DFT results

With PET-OMat-S (machine-learned potential), we obtain for TiPdGe [Pnma] a G_VRH of 63.66 GPa, a polycrystalline Young's modulus (Hill) of 167.4 GPa, a Poisson's ratio νH in the Hill approximation of 0.315, an isotropic aggregate VP of 5.441 km s⁻¹, a transverse elastic wave velocity in the polycrystal of 2.826 km s⁻¹ and a Debye characteristic temperature from elastic data of 375.6 K. With HSE06+D3(BJ), we obtain for Zr2VS4Te2 [No. 8] (shear strain of +4.5% between the [010] and [001] directions) a net magnetization of 0.20 Bohr magnetons per atom. Calculations on Y2Si2O7 [P21/m] (+6.75% shear strain between [001] and [010]) with r²SCAN (remark: doubtful) yield a direction-averaged hole mass mh (harmonic mean) of 4.771 m₀. Calculations on Fe4IrPdGe2 [No. 115] with OFR2 yield a net magnetization of 1.21 Bohr magnetons per atom. Calculations on BaLaBiZrO6 [No. 146] with HSE yield a strong-absorption edge at α = 10 × 10⁴ cm⁻¹ of 5.065 eV, an optical reflectance for 589 nm light of 11.88 %, a n at 589 nm of 2.052, an optical extinction coefficient at a wavelength of 589 nm of 0.000, a n at 193 nm of 2.679 and an optical extinction coefficient at a wavelength of 193 nm of 0.604. With LDA, we obtain for Lu2PN2 [I4/mmm] (remark: without LO-TO splitting) a maximum zone-center phonon frequency (no LO-TO splitting) of 533 cm-1. Calculations on Zr2FeSi3 [No. 194] with MACE-MPA-0 (machine-learned potential) yield a G_VRH of 85.51 GPa, a polycrystalline Young's modulus (Hill) of 219.0 GPa, a C11 of 279.6 GPa, a C12 of 117.6 GPa, a C13 of 94.60 GPa and a C33 of 325.0 GPa. Calculations on Sr2CrTaO6 [Fm-3m] (spins ferromagnetic) with LDA+U yield a net magnetization of 0.30 Bohr magnetons per atom.